DFT results

formula & symmetry & method & remark & energy relative to the P42/mmc structure [meV/atom] \\
\hline
Ti₂VAu & P4/mmm, tetragonal & RPA@r2SCAN & - & 12.67 \\
NiFe & R3̄m, rhombohedral & HISS & doubtful: it includes the strain energy of another functional's geometry & 185.1 \\
PtS & F4̄3m, cubic & M06-SX & doubtful: it includes the strain energy of another functional's geometry & 835.8 \\